{"compound": "Li6PO5Br", "space_group": "F-43m", "system": "+1.5% biaxial strain in the (001) plane, other dimensions held", "method": "HSE06+BSE", "binding energy of the first direct exciton [eV]": 0.853, "energy of the first bright exciton [eV]": 6.053, "refractive index n at 589 nm with electron-hole interaction": 1.770}
{"compound": "2H-SnS2", "space_group": "P-3m1", "system": "+3.6% shear strain between [1-100] and [11-20]", "method": "HSE06+BSE", "binding energy of the first direct exciton [eV]": 0.411}
{"compound": "ZnWO4", "space_group": "P-1", "method": "HSE06+BSE", "binding energy of the first direct exciton [eV]": 0.543, "energy of the first bright exciton [eV]": 3.824, "refractive index n at 589 nm with electron-hole interaction": 2.316, "lab value": "ZnWO4 (P2/c): refractive index 2.2"}
{"compound": "methane", "space_group": "I-43m, No. 217", "method": "HSE06+BSE", "binding energy of the first direct exciton [eV]": 1.990, "energy of the first bright exciton [eV]": 7.462, "lowest photon energy hν with α ≥ 10 μm⁻¹ [eV]": 7.213, "R(589 nm) [%]": 4.190, "589 nm refractive index": 1.515, "193 nm refractive index": 1.942}